{"compound": "am-InGaZnO4 with a surface OH concentration of 6.9 per nm²", "system": "N atom (bonded to 2 C and Sn) of intact adsorbed Sn(NMe2)4, adsorbed at an areal density of 0.86/nm²", "method": "r2SCAN+rVV10", "remark": "one small patch, and a learned potential made the glass; the surface is metastable, as it has a lower form; at best metastable, as a reacted form is lower", "length of the shortest nitrogen–carbon bond [angstrom]": 1.44, "longest N–C bond length [angstrom]": 1.45, "interatomic distance between bonded N and Sn atoms [angstrom]": 2.09, "z coordinate relative to the highest non-hydrogen atom of the slab without adsorbate [angstrom]": 2.8}
{"compound": "amorphous SiO2 after drying, with 1.4 free OH/nm² and exposed, strained Si centers", "system": "N atom (bonded to 2 C and Hf; accepting an H bond from O) of intact adsorbed Hf(NEtMe)4, adsorbed at an areal density of 0.69/nm²", "method": "r2SCAN+rVV10", "remark": "one small patch, and a learned potential made the glass; the surface is metastable, as it has a lower form; at best metastable, as a reacted form is lower", "length of the shortest nitrogen–carbon bond [angstrom]": 1.47, "longest N–C bond length [angstrom]": 1.48, "interatomic distance between bonded N and Hf atoms [angstrom]": 2.07, "H···A distance as acceptor A in O–H···A [angstrom]": 1.92, "z coordinate relative to the highest non-hydrogen atom of the slab without adsorbate [angstrom]": 0.6}
{"compound": "bare Ru(0001)", "system": "N atom (in C2H5N; bonded to 2 C, and to 2 Ru of the surface) of the adsorbed product of the step NMe2* → MeN=CH2* + H* (earlier: NMe2 is adsorbed alone), coverage 0.99 per nm²", "method": "r2SCAN+rVV10", "remark": "the product may have lower forms", "length of the shortest nitrogen–carbon bond [angstrom]": 1.44, "longest N–C bond length [angstrom]": 1.46, "length of the N-Ru bond to the substrate [angstrom]": 2.09, "z coordinate relative to the highest non-hydrogen atom of the slab without adsorbate [angstrom]": 1.7}
{"compound": "bare NiAl(110)", "system": "N atom (in C6H18N3Si; bonded to 2 C and Si) of reacted SiH(NMe2)3 (split into C6H18N3Si (on Al and Ni) and H (on Ni)), coverage 1.08 per nm²", "method": "r2SCAN+rVV10", "remark": "other products may be lower", "length of the shortest nitrogen–carbon bond [angstrom]": 1.44, "longest N–C bond length [angstrom]": 1.45, "interatomic distance between bonded N and Si atoms [angstrom]": 1.73, "z coordinate relative to the highest non-hydrogen atom of the slab without adsorbate [angstrom]": 3.4}